Crystal & Space group & Functional & Remark & Bulk-to-shear modulus ratio & P-wave velocity V$_{P}$ [km s⁻¹] & Transverse elastic wave velocity v$_{t}$ [km s⁻¹] & Mean sound velocity v$_{m}$ [km s⁻¹] & Debye characteristic temperature [K] & Minimum lattice contribution to the thermal conductivity [W/mK] \\
\hline
InRu$_{5}$Sc$_{6}$ & Immm, #71 & r²SCAN & metallic, and in good metals electrons carry most of the heat & 2.22 & 5.52 & 2.93 & 3.27 & 378 & 0.95 \\
GaScMgS$_{4}$ & Imma, #74 & r²SCAN & - & 2.03 & 6.59 & 3.59 & 4.01 & 438 & 1.0 \\
HfSc$_{4}$N$_{4}$ & I4/m, #87 & r²SCAN & metallic, and in good metals electrons carry most of the heat & 1.41 & 7.63 & 4.61 & 5.09 & 648 & 1.7 \\
trirubidium arsenide (Rb$_{3}$As) & P6$_{3}$/mmc, #194 & r2SCAN+rVV10 & - & 2.23 & 2.55 & 1.35 & 1.51 & 129 & 0.24 \\